Calculated properties

Within rev-vdW-DF2, Al(CH₃CH(CH₂)CH₃)F₂ adsorbed on Al/Ru-terminated RuAl(110) is found to have a minimum adsorbate–surface Al–Ru distance of 2.50 Å, a nearest-neighbor distance from adsorbate Al to surface Al of 2.88 Å, a minimum adsorbate–surface C–Ru distance of 2.31 Å, a minimum adsorbate–surface H–Ru distance of 1.92 Å, an Al–C bond length in the adsorbate of 2.31 Å and an Al–H bond length in the adsorbate of 2.01 Å. Within rev-vdW-DF2, an ordered monolayer of the phosphonic acid C12H11O3P (R-PO(OH)2 → RPO3H* + ½ H2, R = biphenyl-4-yl) on bare Co(0001) (4.76 molecules per nm², 2 per cell) is found to have an average number of bonds to the surface of 3 per molecule and an average O(molecule)–Co(surface) bond distance of 2.12 Å. Within r²SCAN+rVV10//rev-vdW-DF2, the reaction SiCH3* → CH3* + Si* on Ni-terminated δ-Ni2Si(100) (axes b < a < c) precovered with 2.9 PF3 per nm² (1.05 nm² cell) (remark: not checked against measurements) is found to have a reaction energy relative to isolated adsorbed species, without coadsorbate interactions of 0.39 eV. Within RPBE, a single tungsten atom on the (100) face of platinum (remark: the same calculation in r2SCAN+rVV10 missed its lab check on metal adatoms; the adatom is metastable, as it's lower once it enters or rearranges the surface) is found to have a ΔE_ads from the free atom (negative = exothermic) of -7.151 eV. Within harmonic transition-state theory on RPBE//rev-vdW-DF2, SiH₄(ads) → SiH₃(ads) + H(ads) on Mo₃Si(110) (Si termination, I precoverage 6.7 nm⁻²) (slab cell with a surface area of 1.35 nm²) (remark: an adsorbed state may be short-lived; the layer rearranges into a higher form than its reference, and a lower one may exist) is found to have a log₁₀ of the forward rate constant kf (s⁻¹) at 200 °C of -4.9, a log₁₀ of the forward rate constant kf (s⁻¹) at 300 °C of -2.3 and a log₁₀ of the forward rate constant kf (s⁻¹) at 400 °C of -0.4. The F(C)–C(Si) center in 4H-SiC (4H polytype, charge +2, spin 1/2, on the hexagonal site of Si and the quasi-cubic site of C, about Cs symmetry, nucleus: Si with 4 C at 1.89 to 1.97 Å, 3.16 Å from the atom with the most spin) was studied in HSE (remark: the isotropic part lacks core polarization), where its smallest-magnitude principal value of the ²⁹Si hyperfine tensor equals -117 MHz, its ²⁹Si hyperfine parameter A2 (principal values ordered by magnitude) equals -117 MHz and its largest-magnitude principal value of the ²⁹Si hyperfine tensor equals -133 MHz. Within HISS, Pᵢ in 3C-GaP (spin-polarized, total moment 0 μB at charge state +1 and 1 μB at charge state 0, not the lowest-energy structure but a metastable one at charge state 0) (remark: such values missed their lab check) is found to have a FWHM at 0 K of the luminescence from hole capture by a centre of charge 0 of 0.23 eV. The etch step Cl(g) → Cl (on its neighbour Si), with none of the surface's bonds parted (the first reaction of Cl• near the Si-Si back bond of (*O)(*Si)(*SiCl)SiCl; O inserted in one of its back bonds) on Si(100)-(2×1) passivated with one Cl per dimer atom (two per dimer) (1.18 nm² slab cell) was studied in rev-vdW-DF2//r²SCAN+rVV10 (remark: r2SCAN+rVV10 missed its lab check on barriers; a structure isn't fully relaxed; another bond may react more easily; its electronic state is in doubt; semilocal DFT tends to lower or remove radicals' barriers; the etchant has already bound at the start; the path was followed in a higher electronic state; the saddle covers only part of the step; the saddle may be that of another motion), where its activation barrier in the reverse direction equals 0.07 eV. The reaction O-AlMe2* + N2O → O-AlMe(OMe)* + N2 (oxidant's insertion; following O-H* + AlMe3 → O-AlMe2* + CH4; the grafted Al is bonded to one O and one OH of the surface) on α-Al₂O₃(0001), hydroxylated, 15.3 bridging OH groups/nm² (in-plane supercell area 1.37 nm²) was studied in RPBE//r²SCAN+rVV10 (remark: not checked against measurements), where its Ea from the adsorbed state equals 1.73 eV, its apparent activation energy (TS relative to the separated reactants) equals 1.78 eV, its reverse barrier height with respect to the products in their adsorbed state equals 4.46 eV and its Ea,overall incl. desorption (largest energy increase from any state to a later one) equals 1.78 eV. Within HISS, In on Al's site near the interface of Al2O3 on As-terminated In0.5Ga0.5As(001) (0.2 Å into the amorphous Al2O3 from interface 1, the upper As-terminated (001) face of In0.5Ga0.5As against Al2O3, at a site bonded to 1 As + 4 O) (remark: one site in one model; includes a wider rearrangement of the stack; not converged with the cell's size; the same calculation in HSE06 missed its lab check) is found to have an effective correlation energy U (negative for negative-U behavior), charge state -1 of 0.21 eV. Within r²SCAN ΔSCF on r²SCAN+rVV10 geometries, a surface O atom (bonded to 3 Hf, and to Si of the adsorbate; 1.4 Å below the adsorbate-free surface's top heavy atom) beside the adsorbed product of the step O-SiH2(NHtBu)* + H2O → O-SiH2(OH)* + tBuNH2 (earlier: SiH2(NHtBu)2 binds at O-H and loses NHtBu as tBuNH2) on HfO₂(-111) (monoclinic, hydroxylated, 2.3 terminal OH nm⁻² + 2.3 bridging OH nm⁻²) (surface concentration Γ = 0.76 nm⁻²) (remark: its lab check passed, but had no case like this; the product may have lower forms) is found to have an O 1s binding energy (referenced to the vacuum level of the adsorbate-free surface, calibrated to one measured line) of 535.74 eV, an O 1s relative binding energy (substrate line set to zero) of 0.53 eV, an O 1s core-level shift excluding final-state screening, relative to the same line of the substrate of 0.08 eV and a final-state term of ΔEB(O 1s) relative to the substrate peak of 0.45 eV. An ordered monolayer of the thiol C11H25NS (R-SH → RS* + ½ H2, R = 11-aminoundecyl) on bare Ta(110) was studied in r²SCAN+rVV10 on rev-vdW-DF2 geometries (remark: not checked against measurements; a small difference, which magnifies errors), where its grafting energy per additional molecule between grafting densities of 3.72 and 4.35 nm⁻² (negative = favourable) equals -3.4 eV and its grafting energy per additional molecule between grafting densities of 4.35 and 5.21 nm⁻² (negative = favourable) equals -3.4 eV. the gas-phase ligand exchange TaCp(CO)4 + Al(CH3)3 → Ta(CH3)(CO)4 + Al(CH3)2Cp was studied in ωB97M-V//ωB97X-D3(BJ) (remark: not checked against measurements), where its ΔH_rxn at 298 K equals 230.5 kJ mol⁻¹, its Gibbs free energy of reaction at 100 °C and 1 bar equals 223.5 kJ mol⁻¹, its Gibbs free energy of reaction at 200 °C and 1 bar equals 221.4 kJ mol⁻¹, its Gibbs free energy of reaction at 300 °C and 1 bar equals 219.2 kJ mol⁻¹ and its Gibbs free energy of reaction at 400 °C and 1 bar equals 216.9 kJ mol⁻¹. Within PBEsol on HSE06 geometries, the Vac(N)–B(Al) center in w-AlN (charge +2, spin 1/2, about Cs symmetry, nucleus: N with 4 Al at 1.83 to 1.93 Å, 3.12 Å from the atom with the most spin, mean of 2 alike) is found to have an isotropic hyperfine parameter A_iso of ¹⁴N of 4.51 MHz, a ¹⁴N dipolar HFCC A_dip (A∥ = A_iso + 2A_dip) of 1.34 MHz, a ¹⁴N quadrupole coupling constant e²qQ/h of 0.39 MHz and a spin density integrated over the atom's Voronoi cell of 0.027 electrons. Within optB88-vdW//rev-vdW-DF2, the elementary step CH₃* + * → CH₂* + H* on NiAl(100) with Al termination (remark: the same calculation in rev-vdW-DF2 missed its lab check) is found to have a reaction barrier measured from the adsorbed reactant of 1.34 eV. Within r²SCAN, an O atom (bonded to 3 Ga at 1.87 to 1.91 Å) in gallium zinc oxide (amorphous, 5 Ga per 1 Zn) (non-defective cell, melt-quench realization 3) (remark: such values missed their lab check; a learned potential made the glass; the sign means little, as η is near 1) is found to have a ¹⁷O NMR quadrupolar coupling parameter C_Q of 3.71 MHz and an electric field gradient asymmetry parameter of 0.95. a Si vacancy near the amorphous SiO₂/amorphous InGaZnO₄ interface (z = 1.8 Å into amorphous SiO₂, with z = 0 at interface 1) was studied in HSE (remark: one site in one model; includes a wider rearrangement of the stack; an unsure charge correction; this method missed its lab check), where its thermodynamic transition level ε(0/-2) relative to the valence band maximum of amorphous InGaZnO₄ equals 1.91 eV and its thermodynamic transition level ε(-2/-4) relative to the valence band maximum of amorphous InGaZnO₄ equals 2.37 eV. a 5-atom Ta cluster on bare β-Si3N4(0001) (lowest form found, unreacted with the surface) was studied in r²SCAN+rVV10 (remark: this method missed its lab check; the intact adatom is only metastable; rests on an intact structure that is metastable against reacting with the surface; the surface is metastable, as it has a lower form; the flat form isn't level), where its energy gain per atom on clustering of isolated adatoms (positive if clustering is favorable) equals -0.83 eV. Within optB86b-vdW on r²SCAN geometries, dissolved Sn in MoP (space group P-6m2) (rich limits set by the pure elements or spontaneous vacancies, ignoring other compounds) (remark: the same calculation in r2SCAN missed its lab check; this route is in doubt) is found to have an activation energy for Mo-vacancy-mediated diffusion at equilibrium under Mo-rich conditions, referenced to the most stable site of 8.61 eV and an equilibrium activation energy for diffusion by the Mo vacancy mechanism, relative to its most stable site (P-rich limit) of 4.50 eV. Within HISS, an Ge atom on the Ga site of a Ga dangling bond backed by three N, near the interface of SiO₂ on the polar faces of Al₀.₂₅Ga₀.₇₅N (0.5 Å from interface 1 on the Al₀.₂₅Ga₀.₇₅N side, metal-face Al₀.₂₅Ga₀.₇₅N(0001) in contact with SiO₂) (remark: one site in one model; shallow levels aren't counted; the defect moves or rebonds away from this site; includes a wider rearrangement of the stack; the carrier is trapped on other atoms nearby) is found to have a stable charge state at the VBM of Al₀.₂₅Ga₀.₇₅N of 2 e and a stable charge state for the Fermi level at the Al₀.₂₅Ga₀.₇₅N conduction band minimum of -1 e. interstitial H near the interface of amorphous Al2O3 on ZnO(11-20) (0.8 Å into ZnO from interface 1, charge +1 configuration bonded to 1 O, charge -1 configuration bonded to 2 Zn) was studied in r²SCAN (remark: one site in one model; shallow levels aren't counted; its depth differs with its charge), where its equilibrium defect charge state across the full band gap of ZnO equals 1 e. gaseous BH(iPr)2⁺ (doublet, cation of: diisopropylborane) was studied in ωB97X-D3(BJ), where its lowest Hirshfeld spin population on one isopropyl ligand equals 0.39 and its highest Hirshfeld spin population on one isopropyl ligand equals 0.42. the aqueous In(OH)₂(H₂O)-NH₂ + H₃PO₄ reaction (In–N cleavage, InN cluster model) (3 added explicit waters, c(etchant) = 1 mol/L, via initial addition of the new group to the metal) was studied in r²SCAN-D4/SMD//B3LYP-D4 (remark: this method missed its lab check; the change with temperature is unreliable; the metal has fewer neighbors than in many solids, so may react far more easily than its film; the metal may hold too few waters; ωB97M-V's barriers on metals are below measured ones), where its per-bond log10 TST rate (rate in s⁻¹) for 1 M etchant at T = 80 °C equals 4.8 and its per-bond log10 TST rate (rate in s⁻¹) for 1 M etchant at T = 160 °C equals 6.5. Within rev-vdW-DF2//r²SCAN+rVV10, the reaction Sn* + TMEDA(g) → Sn(TMEDA)* (TMEDA = tetramethylethylenediamine) at a top Sn atom (originally bonded to 5 O and 1 F) on fluorinated rutile SnO₂(110) slab with 9.3 surface F per nm² (1.29 nm² slab cell) (remark: not checked against measurements; a state may be metastable; its electronic state is in doubt; sensitive to the slab's thickness) is found to have a ΔE of ligand uptake of -0.25 eV.